Calculated properties

Calculations on the complex formed by a fluorine-on-oxygen substitution and a titanium-on-zirconium substitution in m-ZrO₂ (charge -1, spin 1, on the O site with 3 Zr at a mean 2.09 Å, about C1 symmetry, nucleus: Zr with 7 O at 2.09 to 2.27 Å, 3.28 Å from the atom with the most spin) with DD-PBE0 on HSE06 geometries (remark: hardly checked against measurements for such a metal; the isotropic part lacks core polarization) yield an axial ⁹¹Zr hyperfine coupling b (A∥ = a + 2b) of -0.64 MHz.

With DD-PBE0 on HSE06 geometries, we obtain for W on Hf's site in HfZrO4 in Pc (polar orthorhombic phase, Hf and Zr in alternate (001) planes, charge -2, spin 1, about C1 symmetry, nucleus: Zr with 7 O at 2.06 to 2.33 Å and 1 W at 2.87 Å, 2.87 Å from the atom with the most spin) (remark: hardly checked against measurements for such a metal; this charge is never the stable one; the isotropic part lacks core polarization) an axial ⁹¹Zr hyperfine coupling b (A∥ = a + 2b) of 1.78 MHz.